First-principles data

compound, space group, theory, calculated smallest direct gap [eV], observed
84R-SiC, R3m, HSE, 4.089, "SiC (3C, F-43m): smallest direct gap 6.0 eV (298 K)"